cleavage of SiH2I2* into SiH2I* + I* on a δ-Ni2Si(100) slab (cell axes b < a < c) terminated by Ni and pre-covered by 5.7 Cl per nm², simulation cell of 1.05 nm² in the surface plane / rev-vdW-DF2 / length of the breaking Si-I bond in the transition state 3.35 angstrom / abs(ν_imag) at the TS, rigid slab 53 cm-1 / net atomic Bader charges summed over the adsorbate in the transition state 0.13 e / ZPE correction to Ea,fwd -0.03 eV
dissociation of adsorbed SiH2I2 into adsorbed SiH2I and I on Br-covered, Si-terminated tetragonal WSi2(112) (6.4 Br nm⁻²), simulation cell of 1.24 nm² in the surface plane / rev-vdW-DF2 (remark: the layer has a lower arrangement that the search missed; the surface itself rearranges; the layer rearranges into a higher form than its reference, and a lower one may exist) / length of the breaking Si-I bond in the transition state 2.88 angstrom / abs(ν_imag) at the TS, rigid slab 65 cm-1 / net atomic Bader charges summed over the adsorbate in the transition state -0.13 e / ZPE correction to Ea,fwd -0.03 eV